compound  case  method  remark  result
ferroelectric o-phase (Pca21) Hf0.5Zr0.5O2 (001) layer between two grounded Ta (110) contacts  8-cation-layer monodomain ordered-alloy film, abrupt interfaces, body-centered cubic tantalum strained to match, cubic fluorite as the polarization reference  LDA on r²SCAN+rVV10 geometries  the same calculation in HSE06 missed its lab check  electron barrier (interface that the polarization points away from) 0.97 eV; electron barrier (interface that the polarization points toward) 1.29 eV; hole barrier (interface that the polarization points away from) 3.03 eV; hole barrier (interface that the polarization points toward) 2.71 eV
intrinsic SF on (111) in a disordered face-centred cubic Ag0.75Cu0.25 alloy  in the absence of segregation  RPBE on r²SCAN geometries  the same calculation in r2SCAN missed its lab check  fault energy 14.0 mJ/m²